Simulation summary

compound, symmetry, case, method, remark, result
gas-phase reaction between OsO₄ and H₂ yielding the addition product OsO₂(OH)₂, -, -, ωB97X-D3(BJ), -, d(H–H) of the cleaved bond in the product 3.01 Å; H–H Mayer bond order in the product (cleaved bond) 0.00; H-O distance (shorter new bond in the product) 0.97 Å; H-O Mayer bond order (shorter new bond in the product) 0.97; H-O distance (longer new bond in the product) 0.98 Å; H-O Mayer bond order (longer new bond in the product) 0.95
a-InGaZnO (In:Ga:Zn = 2:1:1), -, "In atom (bonded to 5 O at 2.05 to 2.20 Å), quenched structure 1, no defects", DFT-r2SCAN, "such values missed their lab check, which had only other elements; a learned potential made the glass", ¹¹⁵In quadrupolar coupling constant C_Q 227 MHz; η_Q 0.31
gas-phase dissociative electron attachment e⁻ + HfEtCl3 → HfCl3 + C2H5⁻, -, -, PBE0-D3(BJ)//ωB97X-D3(BJ), not checked against measurements, thermochemical threshold E_th(0 K) 3.48 eV
cubic perovskite strontium titanium oxide, -, "Ti-site Hf (HfTi), chemical potentials referenced to the elemental phases", rev-vdW-DF2 with HSE06 band edges, not checked against measurements, formation energy with the Fermi level at midgap -0.44 eV; ground-state defect charge for E_F − E_V = E_g/2 0.00 e
"single Ti adatom on 4H-SiC(0001), with one H on each top Si atom", -, with any surface reaction taken into account, HSE06+D3(BJ)//r2SCAN+rVV10, "the same calculation in r2SCAN+rVV10 missed its lab check; it reacts with the surface, and a lower structure may well be missing", energy required to remove the adatom from the surface to vacuum as a free atom 1.45 eV
Mo(CH3NCH2)(N(CH3)2)3 adsorbed on Mo(110) precovered with 24.0 B per nm², -, surface cell area 1.75 nm², optB88-vdW//rev-vdW-DF2, the same calculation in rev-vdW-DF2 missed its lab check on clean surfaces; the search may have missed a lower arrangement of the layer, formation energy w.r.t. Mo(s) + CH₄(g) + NH₃(g) + H₂(g) 4.22 eV; shift in adsorption energy vs. the clean surface (positive if weaker) -0.23 eV
"Na–Ca pair (neutral atoms, isolated)", -, "lowest electronic state found, unrestricted calculation", scalar-relativistic r2SCAN, -, expectation value of S² at a separation of 0.125 Å 0.75; expectation value of S² at a separation of 0.15 Å 0.75; expectation value of S² at a separation of 0.2 Å 0.75; expectation value of S² at a separation of 0.25 Å 0.75; expectation value of S² at a separation of 0.3 Å 0.75; expectation value of S² at a separation of 0.35 Å 0.75
SiO₂ on the {0001} faces of 4H-SiC, -, added C atom (bonded to 4 Si at 1.80 to 1.93 Å; 5.9 Å into the 4H-SiC from the interface at the C face (000-1) of 4H-SiC) at interstitial C (charge -2; 5.9 Å into the 4H-SiC from the interface at the C face (000-1) of 4H-SiC) in a stack, DFT-HSE06, one small model of the interface; includes a wider rearrangement of the stack; atoms move off their sites, net charge on C from ground-state IAO population analysis -1.07 e
one Sr atom on free-standing pristine graphene, -, -, HSE06+rVV10 on r2SCAN+rVV10 geometries, the same calculation in r2SCAN+rVV10 missed its lab check; may not be converged, "binding energy at the global-minimum site with respect to the free atom, positive if bound 1.01 eV; transition-state energy relative to the isolated atom, for passage through the sheet 12.81 eV"
the gas-phase reaction Ge(OiPr)4 → GeH(OiPr)3 + Me2CO, -, -, PBE0-D3(BJ), -, "magnitude of the imaginary frequency at the transition state 624 cm^-1; interatomic distance between carbon and hydrogen in the transition state, for the bond that breaks 1.521 Å; interatomic distance between germanium and oxygen in the transition state, for the bond that breaks 2.098 Å; Ge-H distance of the forming bond at the TS 1.670 Å"
"aqueous conversion of [Ru(C2H5O7P2)(OH)(H2O)3]⁻ (octahedral, doublet, ligand bound by 2 phosphoryl O, protonated at alcohol O and phosphoryl O) to [Ru(C2H4O7P2)(H2O)3]⁻ (octahedral, doublet, ligand bound by 1 alcohol O and 2 phosphoryl O, protonated at phosphoryl O)", -, "balanced by liquid water; ligand, in any protonation state: 1-hydroxyethane-1,1-diphosphonate", PBE0-D3(BJ)/SMD//B3LYP-D4 with no outer waters, not checked against measurements, ΔG° at 25 °C 5.8 kJ mol⁻¹
polar orthorhombic (Pca21) Hf₀.₅Zr₀.₅O₂ with Gd on 6.25% of the cation sites and compensating vacancies on 1.56% of the O sites, -, "(111) film, -2% biaxial strain, Hf₁₅Zr₁₅Gd₂O₆₃ SQS cell, single domain, axis 1 = long axis, axis 3 ∥ P (fluorite reference)", DFT (LDA), not checked against measurements, piezoelectric constant e33 -2.13 C/m2; piezoelectric constant e31 -0.60 C/m2; piezoelectric constant e32 -1.68 C/m2; piezoelectric constant e15 -0.02 C/m2; piezoelectric constant e24 0.82 C/m2
bare (110) face of tungsten, -, "tetrakis(tert-butoxo)hafnium adsorbed on a full inhibitor layer of butanal (bound by butanal → C4H7O* + ½ H2; 4.0 per nm²), 1.48 nm² supercell", transition-state theory on optB88-vdW//r2SCAN+rVV10, not checked against measurements; with estimated vibrations, decadic logarithm of the molecular desorption rate constant in s⁻¹ at 150 °C 9.7; decadic logarithm of the molecular desorption rate constant in s⁻¹ at 250 °C 11.9
gas-phase dissociation Si(NsBu2)⁺ → Si⁺ + NsBu2, -, -, ωB97M-V//ωB97X-D3(BJ), not checked against measurements, energy change on dissociation at 0 K 6.12 eV
gas-phase ion-pair formation e⁻ + HfCpH → HfH⁺ + Cp⁻ + e⁻, -, -, PBE0-D3(BJ)//ωB97X-D3(BJ), not checked against measurements; a ground state's spin is unsure; a structure keeps a stray imaginary mode, thermochemical threshold E_th(0 K) 9.63 eV
gas-phase reaction Al(CH3CH(CH2)CH3)Br2 → AlBr2 + CH3CH(CH2)CH3, -, -, a collision-limit estimate on ωB97M(2)//PBE0-D3(BJ) with Lindemann falloff, not checked against measurements, decadic logarithm of the maximum rate coefficient in s⁻¹ at 300 °C in 100 Pa of N₂ -10.7
amorphous InGaZnO4 of low density (5.24 g/cm³), -, "In atom (bonded to 6 O; 3.36 Å from the defect) (the higher in coupling of 2 such) at an O vacancy holding two H (charge 0; as two H on metals; the missing O was bonded to 2 Ga and 1 Zn; nearest metals Ga at 1.9 Å, Zn at 2.1 Å, Ga at 2.2 Å, In at 3.4 Å and Ga at 3.7 Å)", HSE06 on r2SCAN geometries, "such values missed their lab check, which had only other elements; a learned potential made the glass", ¹¹⁵In quadrupolar coupling constant C_Q -277 MHz
N impurity at the (213̄1) twin boundary of hcp Ru, -, one impurity atom per 0.93 nm², DFT-r2SCAN, this method missed its lab check, min E_seg vs. interstitial solute in bulk Ru (E_seg < 0: segregation favored) -1.70 eV
the reaction CH2C(C)O* → CHC(C)O* + H* on Rh(211), -, -, RPBE//rev-vdW-DF2, not checked against measurements, energy of reaction with all species adsorbed separately -0.02 eV
cubic boron monoarsenide, -, "defect pair of H at an interstitial site and H at an interstitial site (Hᵢ–Hᵢ), charge 0, C3v symmetry, local vibrational mode: the highest of 6, mainly a stretch of B-H", RPBE at r2SCAN's lattice, the cell may be too small, "harmonic mode frequency ω (64-site supercell, Brillouin zone sampled at one point) 2509 cm^-1"
Al2O3, -, "recoiling Al atom, corundum structure, bonded to 6 O, 190-atom cell at 0 K, kicked about 3° off the line of one of its bonds, away from that neighbour, 14° from pointing at a bonded neighbour, 61° from the c axis, on a line that passes 0.5 Å from the O atom 1.9 Å ahead", r2SCAN molecular dynamics, this method missed its lab check in oxides; from the kinematics of one head-on collision with a free atom, lowest H ion impact energy that can deliver the threshold recoil for any residual damage 205 eV; lowest He ion impact energy that can deliver the threshold recoil for any residual damage 63.1 eV; lowest B ion impact energy that can deliver the threshold recoil for any residual damage 34.8 eV; lowest F ion impact energy that can deliver the threshold recoil for any residual damage 29.3 eV; lowest Ar ion impact energy that can deliver the threshold recoil for any residual damage 29.5 eV; lowest As ion impact energy that can deliver the threshold recoil for any residual damage 36.5 eV
trimolybdenum silicide, "Pm3̄n, no. 223", "freestanding nanowire (growth direction [100], diameter 0.55 nm), 8 atoms per unit cell, composition Mo₆Si₂, T = 300 K, transport along the wire axis", DFT-r2SCAN, "not checked against measurements; magnetic here, unlike the bulk, perhaps spuriously", G_ball (ΔE_F = -0.2 eV) 2.76 G₀; G_ball (ΔE_F = -0.1 eV) 2.46 G₀; G_ball (ΔE_F = +0.1 eV) 1.29 G₀; G_ball (ΔE_F = +0.2 eV) 2.23 G₀
a free-standing (001) film of 6 cation layers cut from β (C2/m) Ga2O3, -, "indexed on a 12.2 × 3.0 × 5.8 Å cell, 2×1 cell, with 2 × (O replaced by 2 F) on each face per 37 Å² cell", r2SCAN+rVV10, not checked against measurements, "effective coordination number in cation layer 1 from the surface, averaged over both faces 4.8; effective coordination number in cation layer 2 from the surface, averaged over both faces 4.9; effective coordination number in cation layer 3 from the surface, averaged over both faces 4.9"
adsorbed CN on the Si/Ti-terminated (0001) surface of Ti₅Si₃, -, surface cell area 1.44 nm², rev-vdW-DF2, not checked against measurements; the program warned about an electronic state, "E_f/adsorbate (mean) at 0.7 per nm², gas references CH₄, NH₃ and H₂ 0.24 eV; E_f/adsorbate (mean) at 2.8 per nm², gas references CH₄, NH₃ and H₂ 0.75 eV; E_f/adsorbate (mean) at 3.5 per nm², gas references CH₄, NH₃ and H₂ 1.04 eV; E_f/adsorbate (mean) at 4.2 per nm², gas references CH₄, NH₃ and H₂ 1.23 eV"
an adlayer of CH3C on Ni-terminated δ-Ni2Si(100) (axes b < a < c), -, 1.05 nm² cell, RPBE//rev-vdW-DF2, not checked against measurements, "mean reaction energy per adsorbate for forming the adlayer from CH₄(g) and H₂(g), at 1.0 nm⁻² 2.81 eV; mean reaction energy per adsorbate for forming the adlayer from CH₄(g) and H₂(g), at 1.9 nm⁻² 2.88 eV; mean reaction energy per adsorbate for forming the adlayer from CH₄(g) and H₂(g), at 2.9 nm⁻² 2.98 eV; mean reaction energy per adsorbate for forming the adlayer from CH₄(g) and H₂(g), at 9.6 nm⁻² 3.48 eV"
monoclinic (P21/c) ZrO2 with Al on 12.5% of the cation sites and F on 6.25% of the anion sites, -, "stress-free, one quasi-random Zr28Al4O60F4 cell", DFT-PBEsol, not checked against measurements, calculated band gap (counting any defect levels) 3.8 eV
SF6 adsorbed on bare bixbyite Y2O3(111), -, "coverage 0.52 per nm², reacted: split into SF4 (on Y) and 2 × F (on Y), 2 S-F bonds opened", ωB97M-V//r2SCAN+rVV10, not checked against measurements; other products may be lower, "reactive chemisorption energy, gas-phase reference (negative = exothermic) -1.38 eV"
aqueous species HNO₂, -, "singlet, protonated at O; ligand, in any protonation state: nitrite", B3LYP-D4/C-PCM with no outer waters, -, highest normal-mode frequency (harmonic) 3671 cm^-1
OH-terminated α-cristobalite SiO₂(101) bearing 4.9 single Si–OH groups per square nanometer, -, "C atom (in C12H33N4Ti; bonded to 2 H, N and C; C-N 1.46 Å, C-C 1.53 Å; one of 3 alike) of reacted Ti(NEtMe)4 (turned into C12H33N4Ti (with H from the slab, on O)), adsorbed at an areal density of 0.61/nm²", r2SCAN on r2SCAN+rVV10 geometries, other products may be lower, "Q_Bader of C (ground state) 0.40 e; Bader charge on C in the core-hole state, including the charge of the hole -0.71 e; Bader electrons gained by the adsorbate upon core-hole creation (overestimates the charge transfer) 0.10; range of initial-state C 1s core-level shifts among like atoms (max − min) 0.09 eV"
one Mo atom on free-standing graphene with a single C vacancy under 4% biaxial tensile strain, -, where the atom settles on the sheet, r2SCAN+rVV10, this method missed its lab check, vertical distance from the sheet midplane 1.16 Å
atomic oxygen incorporated interstitially just below the (111)-oriented Ir surface, -, "least strongly bound atom of the O adlayer (10.3 nm⁻², 6 per cell), lowest-energy site at a depth of up to 2.15 Å, other adatoms remaining on the surface", r2SCAN+rVV10 on rescaled rev-vdW-DF2 geometries, the same calculation in rev-vdW-DF2 missed its lab check on pure metals, energy with respect to surface-adsorbed O 2.06 eV
splitting of surface-bound SiH₄ into surface-bound SiH₃ and one hydrogen adatom on the Si termination of C54-TiSi₂(111) precovered with N(CH₃)₂ at an areal density of 3.7 nm⁻², -, surface cell area 1.36 nm², rev-vdW-DF2, not checked against measurements; an adsorbed state may be short-lived; it may split as it lands, energy of reaction with all species adsorbed separately -0.33 eV